a-Ta15.3Al11.9Y6.8O66.1 by a learned potential -> volumetric mass density 5.939 g cm⁻³, number density 75.46 atoms/nm³, average cation coordination number 5.527
nickel-aluminum metallic glass (71 at.% Ni and 29 at.% Al) by DFT (r2SCAN) (remark: a learned potential made the glass) -> volumetric mass density 7.194 g cm⁻³, mean coordination number ⟨r⟩ 12.1, mean bond length 2.515 angstrom, per-atom formation energy -0.294 eV atom⁻¹